{"compound": "aqueous hydrolysis of the silicon model compound SiF3-SiH3 at the Si-Si bond", "system": "3 additional explicit water molecules, pure water, associative mechanism", "method": "ωB97M-V/C-PCM//B3LYP-D4", "remark": "this method missed its lab check", "Gibbs energy of the reactant complex relative to the separated reactants (25 °C) [kJ/mol]": 22.0, "Gibbs energy of the first transition state relative to the separated reactants (Si-O forms and H transfer, 25 °C) [kJ/mol]": 54.2, "Gibbs energy of the intermediate relative to the separated reactants (adduct, 25 °C) [kJ/mol]": 32.9, "Gibbs energy of the second transition state relative to the separated reactants (Si-Si breaks and 3 H transfers, 25 °C) [kJ/mol]": 114.6, "Gibbs energy of the product complex relative to the separated reactants (25 °C) [kJ/mol]": -77.9}
{"compound": "Si–Ge bond oxidation reaction between Si(GeH3)(OH)2-GeH3 (cluster representation of SiGe) and the aqueous H2O2/NH3 system", "system": "3 more explicit waters, c(etchant) = 1 mol/L, etchant preassembled, oxidation in multiple steps", "method": "LC-ωPBE-D3(BJ)/SMD//B3LYP-D4", "remark": "this method missed its lab check", "Gibbs energy of the reactant complex relative to the separated reactants (25 °C) [kJ/mol]": 16.7, "Gibbs energy of the first transition state relative to the separated reactants (Si-O forms and H transfer, 25 °C) [kJ/mol]": 42.7, "Gibbs energy of the intermediate relative to the separated reactants (adduct, 25 °C) [kJ/mol]": 30.8, "Gibbs energy of the second transition state relative to the separated reactants (Ge-O forms, Si-Ge breaks, O-O breaks and H transfer, 25 °C) [kJ/mol]": 62.5, "Gibbs energy of the product complex relative to the separated reactants (25 °C) [kJ/mol]": -440.4}
{"compound": "aqueous cleavage of the Ga-O bond of Ga(OH)2(H2O)-OSn(OH)3 (a cluster model of an oxide of In, Ga, Zn or Sn, such as IGZO or ITO) by HF with H3O⁺", "system": "3 additional explicit water molecules, 1 M preassociated etchant, incoming ligand binds to the metal first", "method": "PBE0-D3(BJ)/SMD//B3LYP-D4", "remark": "this method missed its lab check; includes the metal's uptake of water; the metal may hold too few waters; forms with a further bridge, which can be much lower, were left out", "Gibbs energy of the reactant complex relative to the separated reactants (25 °C) [kJ/mol]": -53.2, "Gibbs energy of the first transition state relative to the separated reactants (Ga-F forms and H transfer, 25 °C) [kJ/mol]": -35.9, "Gibbs energy of the intermediate relative to the separated reactants (with the bond whole and a new group other than water on the metal, 25 °C) [kJ/mol]": -77.3, "Gibbs energy of the second transition state relative to the separated reactants (Ga-O breaks, 25 °C) [kJ/mol]": -51.6, "Gibbs energy of the product complex relative to the separated reactants (25 °C) [kJ/mol]": -71.7}
{"compound": "aqueous cleavage of the Si-O bond of Si(CH3)3-OSi(OH)3 (a cluster model of a silylated oxide or low-k film) by NH3", "system": "3 extra explicit H2O, [etchant] = 1 M, direct route, no adduct", "method": "r2SCAN-D4/SMD//B3LYP-D4", "remark": "this method missed its lab check", "Gibbs energy of the reactant complex relative to the separated reactants (25 °C) [kJ/mol]": 16.5, "Gibbs energy of the transition state relative to the separated reactants (Si-N forms and Si-O breaks, 25 °C) [kJ/mol]": 104.6, "Gibbs energy of the product complex relative to the separated reactants (25 °C) [kJ/mol]": 71.3}